Task: estimate the DD-PBE0 on HSE06 geometries result for interstitial O complexed with a substitutional Nb impurity at the Zr site in monoclinic O₂Zr (charge 0, spin 1/2, about C1 symmetry) (remark: this charge is never the stable one).
Answer: total spin-up minus spin-down population of the Nb atoms 0.00 electrons, total spin-up minus spin-down population of the O atoms 1.04 electrons and total spin-up minus spin-down population of the Zr atoms -0.04 electrons